Calculated properties

At the the study of doping limits (r²SCAN, against HSE06's band edges) level, orthorhombic Au2O6Zn3 [Cccm] shows a p-type Fermi-level pinning energy above the valence-band maximum of 1.29 eV and an n-type doping limit below the conduction band minimum of 0.13 eV. According to the study of doping limits (r²SCAN, against HSE06's band edges), monoclinic Er2IrK3S6 [C2/m] has a p-type Fermi-level pinning energy above the valence-band maximum of -0.63 eV and an n-type doping limit below the conduction band minimum of 1.13 eV. At the the study of doping limits (r²SCAN+rVV10, against HSE06's band edges) level, orthorhombic BaBiInS4 [Pnma] shows a p-type Fermi-level pinning energy above the valence-band maximum of 0.67 eV, an n-type doping limit below the conduction band minimum of 0.54 eV and a larger of the n-type and p-type doping limits of 0.67 eV. According to the study of doping limits (r²SCAN, against HSE06's band edges), monoclinic Ca3HgO6 [C2] has a p-type Fermi-level pinning energy above the valence-band maximum of -0.46 eV and an n-type doping limit below the conduction band minimum of 0.82 eV. According to the study of doping limits (r²SCAN, against HSE06's band edges), Mg2PdO4 [P1] has a p-type Fermi-level pinning energy above the valence-band maximum of 1.14 eV, an n-type doping limit below the conduction band minimum of 0.29 eV and a min(n-type doping limit below CBM, p-type doping limit above VBM) of 0.29 eV. According to the study of doping limits (r²SCAN, against HSE06's band edges), tetragonal AlCa2CuO3S [P4/nmm] has a p-type Fermi-level pinning energy above the valence-band maximum of -0.35 eV and an n-type doping limit below the conduction band minimum of 2.37 eV. At the the study of doping limits (r²SCAN+rVV10, against HSE06's band edges) level, orthorhombic lanthanum(III) selenide [Pnma] shows a p-type Fermi-level pinning energy above the valence-band maximum of -0.10 eV and an n-type doping limit below the conduction band minimum of -1.34 eV. According to the study of doping limits (r²SCAN, against HSE06's band edges), thortveitite-type indium disilicate has a p-type Fermi-level pinning energy above the valence-band maximum of 1.41 eV and an n-type doping limit below the conduction band minimum of -0.70 eV. At the the study of doping limits (r²SCAN, against HSE06's band edges) level, orthorhombic AsB3P2 [Cmc2_1] shows a p-type Fermi-level pinning energy above the valence-band maximum of -1.18 eV and an n-type doping limit below the conduction band minimum of -0.20 eV. According to the study of doping limits (r²SCAN+rVV10, against HSE06's band edges), rhombohedral KNdS2 [R-3m] has a p-type Fermi-level pinning energy above the valence-band maximum of 0.60 eV, an n-type doping limit below the conduction band minimum of -0.46 eV and a larger of the n-type and p-type doping limits of 0.60 eV. At the the study of doping limits (r²SCAN+rVV10, against HSE06's band edges) level, orthorhombic HgMg3Se4 [Pmn2_1] shows a p-type Fermi-level pinning energy above the valence-band maximum of 0.29 eV, an n-type doping limit below the conduction band minimum of 0.08 eV and a min(n-type doping limit below CBM, p-type doping limit above VBM) of 0.08 eV. At the the study of doping limits (r²SCAN, against HSE06's band edges) level, rhombohedral CdMgS2 [R32] shows a p-type Fermi-level pinning energy above the valence-band maximum of -0.28 eV and an n-type doping limit below the conduction band minimum of -0.38 eV.